Simulation summary

4H-silicon carbide, pair made of B incorporated on the Si sublattice and B incorporated on the Si sublattice, 4H polytype, charge -1, C1 symmetry, local vibrational mode: the 2nd highest of 5, mostly of atoms other than the defect's B and B, in a phonon gap by DFT (r2SCAN) (remark: its lab check passed, but had no case like this) => vibrational isotope shift Δν in the harmonic approximation with both B atoms of the complex changed from ¹¹B to ¹⁰B 1.9 cm-1, harmonic wavenumber shift on replacing ¹²C with ¹³C at a neighboring site 1.66 Å from the defect B atom -4.7 cm-1
wurtzite AlN (P63mc), C on N's site next to Y on Al's site, in its lowest form at each charge by hybrid DFT (HSE06) (remark: the pair may not be bound; not checked against measurements) => V_rel (q = -1, EF = VBM) 16.2 Å³, trace of the relaxation volume tensor for q = -1, EF at the CBM 9.2 Å³, biaxial strain coefficient of the formation energy ((001) plane, tensile strain positive) in charge state -1, Fermi energy at the valence-band maximum -557 meV/%, formation energy change per unit tensile strain under [100] uniaxial stress, q = -1, EF at the valence band maximum -198 meV/%
ZnO (P63mc), Hg on Zn's site at the perfect basal screw dislocation, Burgers vector 1/3⟨11-20⟩, line along ⟨11-20⟩, core structure: shuffle set, in the middle of a six-membered ring, one defect per 12.9 Å of line by DFT (r2SCAN) => d_min(Hg–X) in bulk, X = any neighboring atom, charge state 0 2.23 Å, Löwdin partial charge of Hg in the bulk for the 0 charge state 1.27 e, relaxation volume in the bulk, charge state 0 9.4 Å³
reaction CN* → C* + N* on Al-terminated D023-ZrAl3(110) by optB88-vdW//rev-vdW-DF2 (remark: not checked against measurements) => ΔEr (each adsorbed species calculated separately) -0.64 eV
monoclinic Hf0.75Zr0.25O2, space group P21/c, with Si substituted on 6.25% of the cation sublattice, unstressed, disorder represented by a single Hf23Zr7Si2O64 quasirandom cell by r²SCAN+rVV10 => mean Z* of Si 4.08 e, mean Z* of Hf 5.12 e, mean Z* of Zr 5.21 e, mean Z* of O -2.54 e
α-titanium (P63/mmc), Rh substitutional by DFT (PBEsol) (remark: this method missed its lab check) => defect relaxation volume -5.3 Å³, slope of the defect formation energy versus biaxial strain in the (001) plane (tensile positive) 32 meV/%, strain coefficient of the formation energy for uniaxial stress along [100], tension positive 9 meV/%
amorphous Ga-Zn oxide (Ga:Zn = 1:1), Zn atom (bonded to 4 O; 3.73 Å from the defect) at an O vacancy holding one H (charge -1; as H on metal; the missing O was bonded to 2 Ga and 2 Zn; nearest metals Ga at 1.1 Å, Ga at 1.7 Å, Zn at 2.3 Å, Zn at 2.4 Å and Zn at 3.5 Å) by DFT (r2SCAN) (remark: not checked against measurements; a learned potential made the glass; metals trap two of the electrons; without the cell's charged background, about 0.2 eV higher per unit of positive charge; with the core hole its sign may differ) => Zn 1s binding energy shift without final-state effects, relative to the Zn average in the defect-free film 0.03 eV, initial-state Zn 1s core-level shift (CLS) from the same atom's binding energy in the pristine structure 0.13 eV
isolated Pb adatom on F-passivated Si(111) with one F per top-layer Si atom by HSE06//r²SCAN+rVV10 (remark: the same calculation in r2SCAN+rVV10 missed its lab check on barriers; the adatom is metastable, as it's lower once it enters or rearranges the surface; it may sink or react before it hops; an idealized termination) => adatom migration barrier for hopping in the most favourable direction 0.087 eV